Calculated properties

The reaction Si-C + NH3 → Si-NH2 + H-C of one molecule with one Si-C bond in a-SiCN:H with 21 at.% H (modeled as Si46N32C26H28) (for one representative 1.9 Å Si–C bond, attacked Si coordinated by 2 N and 2 C, leaving C by 2 H and 2 Si, at 107°, 110° and 112° to the breaking bond) was studied in r2SCAN on r2SCAN+rVV10 geometries (remark: barely checked against measurements; the glass is a bond-switching model; this glass's gap and easiest reactions may be those of defects; probably about 0.2 eV too low, to judge by coupled cluster on molecules; the highest of 2 saddles; a higher saddle may lie on the way), where its transition-state energy (relative to the free gas and the empty glass) equals 2.80 eV.